DFT results

CoCp2 adsorbed on bare W(110), coverage 0.88 per nm², intact by r2SCAN+rVV10 (remark: partly dissociated, with a bond stretched by over 18%) → shortest interfacial Co-W bond, adsorbate Co to substrate W 2.56 Å, shortest interfacial C-W bond, adsorbate C to substrate W 2.18 Å, shortest interfacial H-W bond, adsorbate H to substrate W 1.98 Å, largest change in d(Co–C) from the free to the adsorbed molecule 1.464 Å, maximum change in C–C bond length upon adsorption 0.130 Å, largest change in d(C–H) from the free to the adsorbed molecule 0.112 Å